Computed values

[rev-vdW-DF2] YRh3Bi2 (P6/mmm): net spin moment = 0.00 μB/atom
[DFT-r2SCAN] lithium strontium vanadate (LiSrVO4) (I-4): net spin moment = 0.00 μB/atom